Formula; Space group; System; Functional; Remark; Theoretical shear strength estimated at the r2SCAN peak-stress strain [GPa]
aluminum nitride (AlN); P63mc; wurtzite structure, in shear on (10-11) along [-12-10], other stresses relaxed; HSE06 on r²SCAN geometries; the same calculation in r2SCAN missed its lab check; 22.5